Simulation summary

We ran rVV10 on selenium-site phosphorus (P_Se) (6-fold site) in Sb10Se3 (R-3m) (site fraction 1/12) and found that its substitution energy E_sub is 0.80 eV.

When titanium-site antimony (Sb_Ti) in Ti4O5 (I4/m) (site fraction 1/16) is calculated with DFT-r2SCAN (remark: doubtful), the substitution energy E_sub is 6.08 eV.

When silver-site cadmium (Cd_Ag) (site 1 of 4) in Ag5Al7 (Pm) (site fraction 1/10) is calculated with DFT-PBEsol, the substitution energy E_sub is 0.54 eV.

We ran DFT-HSE06 on gold-site zinc (Zn_Au) in Ba2Au (I4_1/amd) (site fraction 1/8) and found that its substitution energy E_sub is 1.54 eV.

When Ag substituting for Bi in Bi2S3O12 (C2/c) (1 in 4) is calculated with DFT-r2SCAN, the substitution energy E_sub is 5.04 eV.

We ran DFT-r2SCAN on gallium-site lead (Pb_Ga) (next to 3 N) in Ga4N3As (Cm) (site fraction 1/16) and found that its substitution energy E_sub is 3.42 eV.

We ran DFT-PBEsol on arsenic-site germanium (Ge_As) (site 3 of 6) in GaAl3B2As6 (P3m1) (site fraction 1/24) and found that its substitution energy E_sub is 1.55 eV.

When silicon-site lithium (Li_Si) in Heusler Co2FeSi (site fraction 1/8) is calculated with DFT-r2SCAN, the substitution energy E_sub is 1.15 eV.

When silver-site zinc (Zn_Ag) (site 2 of 4) in Ag4Al7 (P1) (site fraction 1/12) is calculated with DFT-r2SCAN (remark: doubtful), the substitution energy E_sub is -0.01 eV.

We ran BLYP on sulfur-site phosphorus (P_S) (site 5 of 5) in Cd8S5Te3 (Cm) (site fraction 1/10) (remark: doubtful: it includes the strain energy of another functional's geometry) and found that its substitution energy E_sub is 1.79 eV.

We ran DFT-r2SCAN on platinum-site lead (Pb_Pt) (site 2 of 2) in Pt2Cu4Al9 (R3) (site fraction 1/4) and found that its substitution energy E_sub is 5.88 eV.

When Er substituting for Ag in chalcopyrite AgAlS2 (I-42d) (1 in 8) is calculated with DFT-PBEsol, the substitution energy E_sub is -0.98 eV.

We ran DFT-PBEsol on iridium-site platinum (Pt_Ir) in CaIrO4 (P2_1/c) (site fraction 1/4) (remark: doubtful) and found that its substitution energy E_sub is 1.39 eV.

When palladium-site platinum (Pt_Pd) (4-fold site) in Y2Pd3AgAl4 (C222) (site fraction 1/9) is calculated with DFT-PBEsol, the substitution energy E_sub is -0.45 eV.

We ran SCAN+rVV10 on palladium-site nickel (Ni_Pd) in BaPd2Al3 (P6/mmm) (site fraction 1/12) (remark: doubtful: it includes the strain energy of another functional's geometry) and found that its substitution energy E_sub is 1.07 eV.

When selenium-site phosphorus (P_Se) (next to 2 Pb and 4 Sn) in PbSnSe2 (P-1) (site fraction 1/12) is calculated with MS-B86bl (remark: doubtful: it includes the strain energy of another functional's geometry), the substitution energy E_sub is 1.11 eV.

We ran DFT-HSE06 on Mo substituting for Ti in δ′-Ti2N (I41/amd) (1 in 20) and found that its substitution energy E_sub is 1.57 eV.

When tantalum-site ruthenium (Ru_Ta) in TaSi2 (P3_112) (site fraction 1/9) is calculated with DFT-r2SCAN, the substitution energy E_sub is 0.74 eV.

When gold-site silver (Ag_Au) in Zr2AuAl2 (C2/m) (site fraction 1/6) is calculated with OFR2 (remark: doubtful: it includes the strain energy of another functional's geometry), the substitution energy E_sub is 1.13 eV.

We ran DFT-r2SCAN on Cd substituting for In (site 2 of 2) in KYIn2Cl6 (R3) (1 in 6) and found that its substitution energy E_sub is 1.11 eV.

We ran DFT-HSE06 on oxygen-site sulfur (S_O) in SrIn2O4 (Fd-3m) (site fraction 1/16) (remark: doubtful: it includes the strain energy of another functional's geometry) and found that its substitution energy E_sub is 2.14 eV.

When gallium-site germanium (Ge_Ga) (12-fold site) in YCu4Ga6 (P-6m2) (site fraction 1/18) is calculated with PET-MAD-S 1.6 (machine-learned potential), the substitution energy E_sub is 0.59 eV.

We ran DFT-PBEsol on aluminum-site nickel (Ni_Al) (site 1 of 3) in Al3B3P4As2 (Cm) (site fraction 1/6) and found that its substitution energy E_sub is 0.16 eV.

We ran r²SCAN+rVV10 on hafnium-site titanium (Ti_Hf) in HfPt3Pd4 (C2/m) (site fraction 1/4) (remark: doubtful: it includes the strain energy of another functional's geometry) and found that its substitution energy E_sub is 0.85 eV.

We ran rev-vdW-DF2 on zinc-site lithium (Li_Zn) in Sc3ZnAl2 (P4/mmm) (site fraction 1/4) (remark: doubtful: it includes the strain energy of another functional's geometry) and found that its substitution energy E_sub is 0.90 eV.

When antimony-site tin (Sn_Sb) (site 1 of 3) in SbTe (P-3m1) (site fraction 1/24) is calculated with r²SCAN+rVV10, the substitution energy E_sub is -0.43 eV.

When indium-site zinc (Zn_In) (site 6 of 7) in Ti5In11 (P4mm) (site fraction 1/22) is calculated with r²SCAN+SOC (remark: doubtful: it includes the strain energy of another functional's geometry), the substitution energy E_sub is 0.07 eV.

We ran PET-MAD-S 1.6 (machine-learned potential) on Ga substituting for Pt in Y4PtAl3 (Pmm2) (1 in 4) and found that its substitution energy E_sub is 1.19 eV.

When indium-site zinc (Zn_In) in InPS2Se2 (P1) (site fraction 1/6) is calculated with PET-OMAD-S (machine-learned potential), the substitution energy E_sub is 0.34 eV.

We ran r²SCAN+SOC on tin-site lead (Pb_Sn) in BaAu2Sn (P6_3/mmc) (site fraction 1/8) (remark: doubtful: it includes the strain energy of another functional's geometry) and found that its substitution energy E_sub is 0.40 eV.

When Nb substituting for Ti in Tl3TiOF5 (P1) (1 in 4) is calculated with DFT-r2SCAN, the substitution energy E_sub is 2.20 eV.

We ran PET-OMat-S+D3(BJ) (machine-learned potential) on silver-site yttrium (Y_Ag) in AgBC4N4 (P-43m) (site fraction 1/4) and found that its substitution energy E_sub is -4.44 eV.